Simulation summary

[PBEsol+D3] Cu4InGaAl2S8 (Amm2, orthorhombic): theoretical energy gap = 0.87 eV
[r²SCAN] Co2Ni2GeSi (P4/mmm, tetragonal) (remark: doubtful: it includes the strain energy of another functional's geometry): ΔE_f = -0.09 eV atom⁻¹
[GGA-PBEsol] Ti2Si5C7 (R3m, rhombohedral), under biaxial strain of -2.25% in the (0001) plane, other dimensions fixed: theoretical smallest valence-to-conduction band gap at the same k-point = 1.049 eV
[DFT-LDA] Li8ZrSnO8 (Amm2) (remark: doubtful): hole conductivity effective mass (directional harmonic mean) = 4.946 mₑ
[GGA-PBEsol] BaCu2P2 (I4/mmm, tetragonal): DOS near E_F (about ±0.2 eV) = 0.476 states/eV per atom
[HSE] HgZn3Se3Te (R3m, rhombohedral): theoretical energy gap = 1.11 eV
[GGA-PBEsol] CaY2GaO (P4/mmm): C33 = 148.5 GPa, C44 = 54.09 GPa, VRH Poisson's ratio = 0.212, polycrystalline P-wave velocity = 5.634 km s⁻¹, polycrystalline transverse sound velocity = 3.406 km s⁻¹, Debye temperature (elastic) = 411.7 K
[PBEsol+SOC] Ti3Ag3Pd2 (R-3m, rhombohedral): net spin moment = 0.08 μB per atom
[HSE] Sc2AsPO6 (R3m, rhombohedral): theoretical smallest valence-to-conduction band gap at the same k-point = 5.009 eV
[optB88-vdW] CIN (Pmmn): m_e* = 2.26 mₑ
[GFN1-xTB (tight binding)] MoNb2WSe8 (Pmm2) (remark: without LO-TO splitting): top zone-centre optical mode = 280 cm-1
[PBEsol+DMFT] CrW3C2N2 (P3m1, trigonal): largest long-lived d-shell local moment in the paramagnetic state = 0.187 μB, maximum instantaneous local moment of a d shell = 1.924 μB, quasiparticle mass enhancement 1/Z = 1.108
[HSE] ordered SnAs0.25P0.75 (Pm-3m, cubic): DOS near E_F (about ±0.2 eV) = 0.289 states/eV per atom
[HSE] L12 PdCu3: polycrystalline P-wave velocity = 4.503 km s⁻¹, polycrystalline transverse sound velocity = 2.072 km s⁻¹, Debye temperature (elastic) = 297.1 K; vs experiment: PdCu3 (Fm-3m): Debye temperature 323 K (calorimetric, disordered)
[MS-PBEl] Ta2Ni5Pd5 (Pmmm, orthorhombic) (remark: doubtful: it includes the strain energy of another functional's geometry): ΔE_f = -0.26 eV atom⁻¹
[B1WC] Sr2In2Se5 (Ima2): theoretical energy gap = 0.96 eV